Calculated properties

Within ωB97M-V//ωB97X-D3(BJ), the gas-phase dissociation SiH2MeCl⁺ → SiHMeCl + H⁺ (remark: not checked against measurements) is found to have a dissociation energy at 0 K of 6.95 eV. Within ωB97M-V//ωB97X-D3(BJ), gaseous Te(OMe)2 (name: dimethoxotellurium) is found to have a Te 5p contribution to the orbital occupied by the extra electron at the optimized anion geometry of 91 %, an O 2p contribution to the orbital occupied by the extra electron at the optimized anion geometry of 6 % and an excess-electron orbital RMS radius (optimised anion) of 1.7 angstrom. the isolated neutral Cl–Cu diatomic system (lowest electronic state found, relative to the separate atoms) was studied in scalar-relativistic Hartree-Fock (remark: not checked against measurements), where its interatomic potential at 0.2 Å equals 9322.4 eV, its interatomic potential at 0.25 Å equals 5813.4 eV, its interatomic potential at 0.3 Å equals 3763.2 eV, its interatomic potential at 0.35 Å equals 2519.1 eV, its interatomic potential at 0.4 Å equals 1755.7 eV and its interatomic potential at 0.45 Å equals 1272.3 eV. An O atom (of a hydroxyl; neighbours Zn at 2.03 Å (which has 4 O), In at 2.14 Å (6 O), In at 2.44 Å (6 O); H at 0.973 Å; 0.97 Å from the defect) at interstitial H (charge +1; as a hydroxyl; nearest metals Zn at 2.4 Å, In at 2.6 Å, In at 2.6 Å, Ga at 2.9 Å and Ga at 3.0 Å) in a-In–Ga–Zn–O with cation ratio In:Ga:Zn = 1:2:1 was studied in LAK with a full core hole on r²SCAN geometries (remark: such values missed their lab check; a learned potential made the glass), where its O K-edge XAS onset shift vs. the same atom in the defect-free structure equals 1.61 eV and its O K-edge XAS centroid shift vs. the same atom in the defect-free structure equals 0.76 eV. the aqueous cleavage of the In-N bond of In(OH)2(H2O)-NHIn(OH)2(H2O) (a cluster model of InN) by H2O2 (keeping its O-O bond) (3 further explicit waters, etchant at 1 mol/L, a path on which the metal first binds the new group) was studied in ωB97M-V/C-PCM//B3LYP-D4 (remark: this method missed its lab check; the change with temperature is unreliable; the metal has fewer neighbors than in many solids, so may react far more easily than its film; the metal may hold too few waters; ωB97M-V's barriers on metals are below measured ones; forms with a further bridge, which can be much lower, were left out), where its log10 k (Eyring, per bond, k in s⁻¹, 80 °C, 1 M etchant) equals 1.5. Within HISS, N on O's site in amorphous In-Zn oxide (In:Zn = 5:1) (at an O site originally bonded to Zn at 1.97 Å, Zn at 2.01 Å, In at 2.16 Å, In at 2.18 Å) (remark: a learned potential made the glass; not checked against measurements, and a related check on crystals missed; a single hole may be bound too weakly; one site in one model) is found to have a (1+/0) level's depth below the conduction band minimum of 0.33 eV, a (0/1-) level's depth below the conduction band minimum of 0.96 eV, a (1+/0) level relative to the valence band maximum of 2.35 eV and a (0/1-) level relative to the valence band maximum of 1.72 eV. Within transition-state theory on r²SCAN+rVV10, the reaction O-HfCl3* + tBuOH → O-HfCl2(OtBu)* + HCl (co-reactant's ligand exchange; following O-H* + HfCl4 → O-HfCl3* + HCl; the grafted Hf is bonded to one O and one OH of the surface) on low-cristobalite SiO2(101) with 4.9 single silanol groups per square nanometre (1.63 nm² cell) (remark: this method missed its lab check on barriers; the products lie above the transition state) is found to have a lg(k/s⁻¹), adsorbed state → TS, at 100 °C of 2.6, a lg(k/s⁻¹), adsorbed state → TS, at 200 °C of 4.6, a lg(k/s⁻¹), adsorbed state → TS, at 300 °C of 6.0 and a lg(k/s⁻¹), adsorbed state → TS, at 400 °C of 6.9. Within HISS, model 2 of the a-SiO2/a-InGaZnO4 interface with a nearby O vacancy and added N (2.3 Å into the amorphous InGaZnO4 from interface 1) (remark: one site in one model; a metastable level in HSE06; the glass itself may hold the carrier; includes a wider rearrangement of the stack; the same calculation in HSE06 missed its lab check) is found to have an E_t − E_v (+1/0), a-InGaZnO4 of 2.63 eV. Within LAK on r²SCAN geometries, an O atom (bonded to 4 In at 2.16 to 2.25 Å) in In2O3 in the amorphous state (defect-free, quenched sample 3) (remark: such values missed their lab check; a learned potential made the glass) is found to have a ¹⁷O C_Q of -2.40 MHz. Within PBE0-D3(BJ), gaseous SnH2(PH3) is found to have a Sn-H bond distance, center to ligand of 1.778 angstrom, a Sn-P bond distance, center to ligand of 2.672 angstrom, a q_IAO of the central Sn of 0.04 e and a Bader charge of the central Sn atom of 0.72 e. the isolated neutral Ti–Tl diatomic system (lowest electronic state found) was studied in scalar-relativistic r²SCAN, where its energy separation of the two lowest-lying electronic configurations found at an internuclear distance of 2.2 Å equals 0.53 eV and its energy separation of the two lowest-lying electronic configurations found at an internuclear distance of 2.4 Å equals 0.37 eV. the gas-phase dissociative ionization e⁻ + SnMe(NH2)3 → Sn(NH2)3⁺ + CH3 + 2 e⁻ was studied in ωB97M-V//ωB97X-D3(BJ) (remark: not checked against measurements; a structure keeps a stray imaginary mode), where its minimum energy thermochemically required for the reaction at 0 K equals 9.37 eV.